Task: estimate the HSE06 on r²SCAN geometries result for an O atom (bonded to 3 Ga; 2.43 Å from the defect) at an O vacancy holding two H (charge 0; as two H on metals; the missing O was bonded to 2 Ga and 2 Zn; nearest metals Zn at 1.7 Å, Ga at 2.0 Å, Ga at 2.2 Å, Zn at 2.4 Å and Zn at 3.5 Å) in amorphous ternary oxide containing gallium and zinc in a mole ratio of 2 to 1 (remark: such values missed their lab check; a learned potential made the glass).
Answer: ¹⁷O quadrupolar coupling constant C_Q 5.82 MHz

Q: What does r2SCAN meta-GGA give for an O atom (bonded to 4 Zn at 1.90 to 2.07 Å) in amorphous InGaZnO_x (In/Ga/Zn molar ratio 1/1/2) (quenched sample no. 8, free of defects) (remark: such values missed their lab check; a learned potential made the glass)?
A: The ¹⁷O quadrupolar coupling constant C_Q is 2.39 MHz and the quadrupole asymmetry parameter η is 0.61.

Task: estimate the LAK on r²SCAN geometries result for an O atom (bonded to 3 Ga; 2.87 Å from the defect) at an O vacancy (charge 0; the missing O was bonded to 3 Ga; nearest metals Ga at 1.5 Å, Ga at 1.6 Å, Ga at 2.2 Å, Ga at 3.1 Å and Zn at 3.5 Å) in amorphous ternary oxide containing gallium and zinc in a mole ratio of 5 to 1 (remark: such values missed their lab check; a learned potential made the glass).
Answer: ¹⁷O quadrupolar coupling constant C_Q 4.99 MHz

Q: What does LAK on r²SCAN geometries give for an O atom (bonded to 3 Ga; 2.65 Å from the defect) at interstitial H (charge -1; as H on metal; nearest metals Ga at 1.6 Å, Ga at 2.1 Å, In at 2.9 Å, Ga at 3.0 Å and Ga at 3.0 Å) in amorphous ternary oxide containing indium and gallium in a mole ratio of 1 to 5 (remark: such values missed their lab check; a learned potential made the glass; usually not the lowest form at this charge)?
A: The ¹⁷O quadrupolar coupling constant C_Q is 4.88 MHz.

Task: estimate the HSE06 on r²SCAN geometries result for an O atom (bonded to 4 Zn; 3.07 Å from the defect) (the lower in coupling of 2 such) at interstitial H (charge -1; as H on metal; nearest metals Zn at 1.6 Å, Zn at 1.7 Å, Zn at 2.8 Å, Zn at 3.1 Å and Zn at 3.2 Å) in amorphous ternary oxide containing gallium and zinc in a mole ratio of 1 to 5 (remark: such values missed their lab check; a learned potential made the glass; usually not the lowest form at this charge; includes a lasting rearrangement of the glass).
Answer: ¹⁷O quadrupolar coupling constant C_Q -1.84 MHz

Task: estimate the r2SCAN meta-GGA result for an O atom (bonded to 2 In and 1 Ga; to 3 In and 1 Ga without the defect; 3.87 Å from the defect) at an O vacancy holding one H (charge -1; as H on metal; the missing O was bonded to 3 In; nearest metals In at 1.9 Å, In at 2.0 Å, In at 2.4 Å, In at 3.0 Å and Ga at 3.5 Å) in amorphous InGaZnO_x (In/Ga/Zn molar ratio 3/2/1) (remark: such values missed their lab check; a learned potential made the glass; metals trap two of the electrons, and in HSE06 such forms are almost never as stable as charge +1).
Answer: ¹⁷O quadrupolar coupling constant C_Q 5.93 MHz and quadrupole asymmetry parameter η 0.42

Q: What does HSE06 on r²SCAN geometries give for an O atom (bonded to 1 In, 1 Ga and 2 Zn at 1.86 to 2.21 Å) in amorphous InGaZnO_x (In/Ga/Zn molar ratio 1/3/6) (quenched sample no. 6, free of defects) (remark: such values missed their lab check; a learned potential made the glass)?
A: The ¹⁷O quadrupolar coupling constant C_Q is 1.54 MHz.

Q: What does HSE06 on r²SCAN geometries give for an O atom (bonded to 3 In and 1 Ga; 3.73 Å from the defect) at an O vacancy holding one H (charge +1; as H on metal; the missing O was bonded to 2 In and 1 Ga; nearest metals Ga at 1.9 Å, In at 2.1 Å, In at 2.4 Å, Ga at 3.0 Å and In at 3.1 Å) in amorphous ternary oxide containing indium and gallium in a mole ratio of 2 to 1 (remark: such values missed their lab check; a learned potential made the glass)?
A: The ¹⁷O quadrupolar coupling constant C_Q is 2.03 MHz.

Q: What does r2SCAN meta-GGA give for an O atom (bonded to 3 Ga; 3.84 Å from the defect) at interstitial H (charge -1; as H on metal; nearest metals Ga at 1.6 Å, In at 1.9 Å, Ga at 2.9 Å, Ga at 3.3 Å and In at 3.6 Å) in amorphous ternary oxide containing indium and gallium in a mole ratio of 1 to 2 (remark: such values missed their lab check; a learned potential made the glass; usually not the lowest form at this charge)?
A: The ¹⁷O quadrupolar coupling constant C_Q is 5.21 MHz and the quadrupole asymmetry parameter η is 0.35.

Q: What does LAK on r²SCAN geometries give for an O atom (bonded to 1 In and 2 Ga; 3.84 Å from the defect) at an O vacancy (charge 0; the missing O was bonded to 3 In; nearest metals In at 1.4 Å, In at 2.1 Å, In at 2.2 Å, Ga at 3.1 Å and Zn at 3.3 Å) in amorphous InGaZnO_x (In/Ga/Zn molar ratio 2/3/1) (remark: such values missed their lab check; a learned potential made the glass; the sign means little, as η is near 1)?
A: The ¹⁷O quadrupolar coupling constant C_Q is -5.06 MHz.

Q: What does LAK on r²SCAN geometries give for an O atom (bonded to 1 Ga and 2 Zn; 2.79 Å from the defect) at an O vacancy (charge 0; the missing O was bonded to 1 Ga and 2 Zn; nearest metals Zn at 1.4 Å, Ga at 1.7 Å, Zn at 1.9 Å, Ga at 3.1 Å and Ga at 3.4 Å) in amorphous Ga-Zn oxide (Ga:Zn = 1:1) (remark: such values missed their lab check; a learned potential made the glass)?
A: The ¹⁷O quadrupolar coupling constant C_Q is 3.89 MHz.

Task: estimate the r2SCAN meta-GGA result for an O atom (bonded to 2 Ga and 2 Zn at 1.89 to 2.04 Å) in amorphous InGaZnO_x (In/Ga/Zn molar ratio 1/2/1) (quenched sample no. 5, free of defects) (remark: such values missed their lab check; a learned potential made the glass).
Answer: ¹⁷O quadrupolar coupling constant C_Q -1.87 MHz and quadrupole asymmetry parameter η 0.77

Task: estimate the r2SCAN meta-GGA result for an O atom (bonded to 1 Ga and 3 Zn; 3.39 Å from the defect) at an O vacancy (charge +2; the missing O was bonded to 2 In and 1 Zn; nearest metals In at 2.3 Å, In at 2.5 Å, Zn at 2.8 Å, Ga at 2.9 Å and Ga at 3.0 Å) in amorphous InGaZnO_x (In/Ga/Zn molar ratio 2/1/3) (remark: such values missed their lab check; a learned potential made the glass).
Answer: ¹⁷O quadrupolar coupling constant C_Q -3.05 MHz and quadrupole asymmetry parameter η 0.88

Q: What does LAK on r²SCAN geometries give for an O atom (bonded to 3 In; 3.42 Å from the defect) at an O vacancy holding one H (charge +1; as H on metal; the missing O was bonded to 3 In and 1 Ga; nearest metals Ga at 1.9 Å, In at 2.3 Å, In at 2.5 Å, In at 2.8 Å and In at 3.5 Å) in amorphous InGaZnO_x (In/Ga/Zn molar ratio 10/1/1) (remark: such values missed their lab check; a learned potential made the glass)?
A: The ¹⁷O quadrupolar coupling constant C_Q is 4.81 MHz.

Task: estimate the r2SCAN meta-GGA result for an O atom (bonded to 1 In, 1 Ga and 1 Zn; 3.28 Å from the defect) at interstitial H (charge -1; as a hydroxyl; nearest metals Ga at 2.3 Å, Zn at 2.6 Å, Ga at 2.6 Å, In at 2.8 Å and Zn at 2.9 Å) in amorphous InGaZnO_x (In/Ga/Zn molar ratio 1/4/1) (remark: such values missed their lab check; a learned potential made the glass; metals trap two of the electrons, and in HSE06 such forms are almost never as stable as charge +1; includes a lasting rearrangement of the glass).
Answer: ¹⁷O quadrupolar coupling constant C_Q 5.50 MHz and quadrupole asymmetry parameter η 0.19

Q: What does LAK on r²SCAN geometries give for an O atom (neighbours Ga at 1.87 Å (which has 4 O), Ga at 1.89 Å (4 O), Zn at 2.10 Å (4 O); 2.52 Å from the defect) at an O vacancy with one H 3.9 Å away (charge -1; as H on metal; the missing O was bonded to 2 Ga and 1 Zn; the metals nearest to the vacant site are Zn at 1.2 Å, Ga at 1.8 Å, Ga at 2.2 Å, Zn at 3.1 Å and Zn at 3.6 Å) in amorphous In-Ga-Zn oxide (In:Ga:Zn = 1:3:2) (remark: such values missed their lab check; a learned potential made the glass; metals trap two of the electrons, and in HSE06 such forms are almost never as stable as charge +1; includes a lasting rearrangement of the glass)?
A: The ¹⁷O quadrupolar coupling constant C_Q is 5.94 MHz and the quadrupole asymmetry parameter η is 0.73.

Q: What does HSE06 on r²SCAN geometries give for an O atom (bonded to 2 In and 1 Ga; to 2 In and 2 Ga without the defect; 2.73 Å from the defect) at an O vacancy with one H 3.4 Å away (charge -1; as H on metal; the missing O was bonded to 3 In and 1 Ga; the metals nearest to the vacant site are In at 1.5 Å, In at 2.0 Å, Ga at 2.2 Å, In at 3.3 Å and Ga at 3.6 Å) in amorphous ternary oxide containing indium and gallium in a mole ratio of 1 to 1 (remark: such values missed their lab check; a learned potential made the glass; metals trap two of the electrons, and in HSE06 such forms are almost never as stable as charge +1)?
A: The ¹⁷O quadrupolar coupling constant C_Q is 4.73 MHz.

Q: What does LAK on r²SCAN geometries give for an O atom (bonded to 3 In and 1 Zn; 3.44 Å from the defect) at interstitial H (charge -1; as a hydroxyl; nearest metals In at 2.5 Å, Zn at 2.5 Å, In at 2.6 Å, In at 2.7 Å and In at 3.0 Å) in amorphous ternary oxide containing indium and zinc in a mole ratio of 2 to 1 (remark: such values missed their lab check; a learned potential made the glass; it may ionize in a larger cell; metals trap two of the electrons, and in HSE06 such forms are almost never as stable as charge +1; the sign means little, as η is near 1)?
A: The ¹⁷O quadrupolar coupling constant C_Q is 1.19 MHz.

Task: estimate the HSE06 on r²SCAN geometries result for an O atom (bonded to 1 In, 1 Ga and 2 Zn; 3.09 Å from the defect) at an O vacancy (charge 0; the missing O was bonded to 3 In and 1 Zn; nearest metals In at 1.8 Å, Zn at 2.1 Å, In at 2.3 Å, In at 2.3 Å and Ga at 3.3 Å) in amorphous InGaZnO_x (In/Ga/Zn molar ratio 2/1/1) (remark: such values missed their lab check; a learned potential made the glass).
Answer: ¹⁷O quadrupolar coupling constant C_Q 4.08 MHz

Task: estimate the HSE06 on r²SCAN geometries result for an O atom (bonded to 1 In, 1 Ga and 2 Zn; 3.65 Å from the defect) at an O vacancy holding two H (charge +2; as one H on metal and a hydroxyl; the missing O was bonded to 2 In and 2 Zn; nearest metals In at 1.9 Å, Zn at 2.1 Å, Zn at 2.2 Å, Ga at 3.1 Å and In at 3.2 Å) in amorphous InGaZnO_x (In/Ga/Zn molar ratio 1/1/4) (remark: such values missed their lab check; a learned potential made the glass).
Answer: ¹⁷O quadrupolar coupling constant C_Q 2.20 MHz

Q: What does r2SCAN meta-GGA give for an O atom (bonded to 1 In, 1 Ga and 2 Zn; 3.64 Å from the defect) at an O vacancy holding one H (charge +1; as H on metal; the missing O was bonded to 3 In and 1 Zn; nearest metals Zn at 1.9 Å, In at 2.1 Å, In at 2.2 Å, In at 2.8 Å and Zn at 3.0 Å) in amorphous InGaZnO_x (In/Ga/Zn molar ratio 5/1/3) (remark: such values missed their lab check; a learned potential made the glass)?
A: The ¹⁷O quadrupolar coupling constant C_Q is 2.24 MHz and the quadrupole asymmetry parameter η is 0.51.

Q: What does r2SCAN meta-GGA give for an O atom (bonded to 2 In and 2 Zn; 2.78 Å from the defect) at an O vacancy (charge +2; the missing O was bonded to 2 In and 2 Zn; nearest metals In at 2.4 Å, Zn at 2.5 Å, Zn at 2.7 Å, In at 2.8 Å and Zn at 2.9 Å) in amorphous In-Zn oxide (In:Zn = 1:2) (remark: such values missed their lab check; a learned potential made the glass; includes a lasting rearrangement of the glass)?
A: The ¹⁷O quadrupolar coupling constant C_Q is 2.63 MHz and the quadrupole asymmetry parameter η is 0.64.

Q: What does r2SCAN meta-GGA give for an O atom (bonded to 2 In and 1 Ga; 3.18 Å from the defect) at an O vacancy with one H 3.5 Å away (charge -1; as H on metal; the missing O was bonded to 3 In and 1 Zn; the metals nearest to the vacant site are In at 1.9 Å, In at 2.2 Å, In at 2.2 Å, In at 2.4 Å and Zn at 2.9 Å) in amorphous InGaZnO_x (In/Ga/Zn molar ratio 4/2/3) (remark: such values missed their lab check; a learned potential made the glass; it may ionize in a larger cell; metals trap two of the electrons, and in HSE06 such forms are almost never as stable as charge +1)?
A: The ¹⁷O quadrupolar coupling constant C_Q is 4.00 MHz and the quadrupole asymmetry parameter η is 0.73.

Task: estimate the HSE06 on r²SCAN geometries result for an O atom (bonded to 4 In at 2.11 to 2.26 Å) (the higher in coupling of 2 such) in amorphous In2O3 (defect-free, quenched sample 6) (remark: such values missed their lab check; a learned potential made the glass).
Answer: ¹⁷O quadrupolar coupling constant C_Q -0.97 MHz

Q: What does HSE06 on r²SCAN geometries give for an O atom (bonded to 4 Zn at 1.90 to 2.06 Å) in amorphous ternary oxide containing indium and zinc in a mole ratio of 1 to 5 (quenched sample no. 6, free of defects) (remark: such values missed their lab check; a learned potential made the glass)?
A: The ¹⁷O quadrupolar coupling constant C_Q is -2.68 MHz.

Q: What does HSE06 on r²SCAN geometries give for an O atom (bonded to 3 In at 2.13 to 2.21 Å) in amorphous ternary oxide containing indium and zinc in a mole ratio of 5 to 1 (quenched sample no. 4, free of defects) (remark: such values missed their lab check; a learned potential made the glass)?
A: The ¹⁷O quadrupolar coupling constant C_Q is -2.38 MHz.

Task: estimate the r2SCAN meta-GGA result for an O atom (bonded to 2 Ga and 1 Zn; 3.46 Å from the defect) at an O vacancy (charge +2; the missing O was bonded to 1 In, 1 Ga and 2 Zn; nearest metals Zn at 1.5 Å, Ga at 2.3 Å, In at 2.4 Å, Ga at 3.2 Å and Zn at 3.3 Å) in low-density a-InGaZnO4 model with ρ = 5.53 g·cm⁻³ (remark: such values missed their lab check; a learned potential made the glass).
Answer: ¹⁷O quadrupolar coupling constant C_Q 5.00 MHz and quadrupole asymmetry parameter η 0.74

Task: estimate the HSE06 on r²SCAN geometries result for an O atom (bonded to 1 Ga and 3 Zn; 3.91 Å from the defect) at interstitial H (charge -1; as a hydroxyl; nearest metals Zn at 2.4 Å, Zn at 2.5 Å, Ga at 2.6 Å, Zn at 2.7 Å and Ga at 3.2 Å) in amorphous ternary oxide containing gallium and zinc in a mole ratio of 1 to 2 (remark: such values missed their lab check; a learned potential made the glass; the structure isn't a minimum in HSE06; metals trap two of the electrons, and in HSE06 such forms are almost never as stable as charge +1; includes a lasting rearrangement of the glass).
Answer: ¹⁷O quadrupolar coupling constant C_Q -1.98 MHz

Task: estimate the LAK on r²SCAN geometries result for an O atom (bonded to 3 In; 3.22 Å from the defect) at interstitial H (charge -1; as H on metal; nearest metals Zn at 1.7 Å, In at 1.8 Å, In at 2.8 Å, In at 2.8 Å and Ga at 3.4 Å) in amorphous InGaZnO_x (In/Ga/Zn molar ratio 3/1/2) (remark: such values missed their lab check; a learned potential made the glass; usually not the lowest form at this charge).
Answer: ¹⁷O quadrupolar coupling constant C_Q 4.20 MHz

Task: estimate the LAK on r²SCAN geometries result for an O atom (bonded to 4 Zn; 3.17 Å from the defect) at interstitial H (charge -1; as H on metal; nearest metals Zn at 1.7 Å, Zn at 1.8 Å, Zn at 2.4 Å, Zn at 3.0 Å and Zn at 3.3 Å) in amorphous ternary oxide containing indium and zinc in a mole ratio of 1 to 3 (remark: such values missed their lab check; a learned potential made the glass; it may ionize in a larger cell; usually not the lowest form at this charge; the sign means little, as η is near 1).
Answer: ¹⁷O quadrupolar coupling constant C_Q -2.07 MHz